Simulation summary

PBEsol run on B3 BeTe, +3.6% biaxial strain in the (110) plane finished: computed band gap = 1.67 eV; vs experimental value: unstrained BeTe (F-43m): band gap 2.8 eV
Stillinger-Weber (force field) run on ordered ZnS₀.₅Te₀.₅ (space group P3m1, no. 156), -1% biaxial strain in the (0001) plane finished: volume = 24.0 Å³ per atom